Computed values

Task: estimate the rev-vdW-DF2 result for La$_3$Tl$_3$S$_3$TeSe$_2$ in Cm.
Answer: heat of formation -1.50 eV per atom

Task: estimate the GGA-PBEsol result for MnAlTe in F-43m (on the lattice of MnRhTe).
Answer: average nearest-neighbor distance 2.624 Å and avg. NN distance at the Al site (8 neighbors) 2.624 Å

Q: What does HSE give for La$_5$ScO$_9$ in Cm?
A: The theoretical E$_{gap}$ is 5.29 eV.

Task: estimate the r²SCAN result for BaPd2Al3 in P6/mmm.
Answer: D(E) averaged from about 0.2 eV below to about 0.2 eV above E$_F$ 0.660 states/eV per atom, isotropically averaged Drude plasma energy 5.630 eV, intraband plasma energy for polarisation parallel to the c axis 6.620 eV, orientation-averaged ρλ product 10.40 10⁻¹⁶ Ω m², basal-plane ρλ 11.57 10⁻¹⁶ Ω m² and product of resistivity and electron mean free path along the c direction 8.649 10⁻¹⁶ Ω m²